{"compound": "ScYLa2O6", "space_group": "#14", "system": "at 600 K", "method": "DFT-r2SCAN", "a-axis κph within one 100 nm crystallite [W/m·K]": 1.4, "lattice thermal conductivity κL of an individual 100 nm crystallite along the b axis [W/m·K]": 1.3, "κL along c in a single 100 nm grain [W/m·K]": 1.4}
{"compound": "Li2PdF6", "space_group": "P42/mnm", "system": "at 300 K", "method": "DFT-r2SCAN", "a-axis κph within one 100 nm crystallite [W/m·K]": 2.9, "lattice thermal conductivity κL of an individual 100 nm crystallite along the b axis [W/m·K]": 2.9, "κL along c in a single 100 nm grain [W/m·K]": 2.5}
{"compound": "LiLuF4 (lithium lutetium fluoride)", "space_group": "#88", "system": "at 300 K", "method": "DFT-r2SCAN", "a-axis κph within one 100 nm crystallite [W/m·K]": 3.3, "lattice thermal conductivity κL of an individual 100 nm crystallite along the b axis [W/m·K]": 3.3, "κL along c in a single 100 nm grain [W/m·K]": 4.0}
{"compound": "NiSnP2O8", "space_group": "#11", "system": "at 600 K", "method": "r²SCAN+U", "a-axis κph within one 100 nm crystallite [W/m·K]": 2.7, "lattice thermal conductivity κL of an individual 100 nm crystallite along the b axis [W/m·K]": 3.1, "κL along c in a single 100 nm grain [W/m·K]": 2.3}